BeMgSn2Sb4 (I-42m, No. 121) by DFT (PBEsol) (remark: without LO-TO splitting) → maximum zone-center phonon frequency (no LO-TO splitting) 475 1/cm